bare GaP (001) slab with a mixed-dimer 2×4 reconstruction, reaction Ga(C2H5)3(g) → Ga(C2H5)2* + C2H5* (dissociative adsorption; Ga(C2H5)2 goes to the P atom and C2H5 to the Ga atom) at the two atoms of one dimer (bare Ga and bare P), 2.36 nm² cell by r2SCAN+rVV10 -> transition-state interatomic distance of the Ga–P bond made in the reaction 2.45 Å, transition-state interatomic distance of the C–Ga bond made in the reaction 2.30 Å, transition-state interatomic distance of the Ga–C bond broken in the reaction 2.25 Å, lower limit of the transition-state imaginary frequency 515 cm-1